Compound & Symmetry & Method & Result \\
\hline
Sr$_{4}$Fe$_{4}$O$_{11}$ & Cmmm & r2SCAN+U & crystal density 5.37 g/cc; decomposition energy (negative if stable) -9 meV per atom \\
YMnRh$_{2}$ & Fm$\bar{3}$m & r2SCAN & crystal density 8.58 g/cc; decomposition energy (negative if stable) 28 meV per atom; cohesive energy (E$_{coh}$) 5.18 eV/atom; density of states at the Fermi level 0.45 per eV per atom \\
PbMn19O20 & P1 & r2SCAN+U & magnetization M 0.12 μB/atom \\
LiScSn & P6$_{3}$/mmc & r2SCAN & theoretical bandgap energy 0.00 eV \\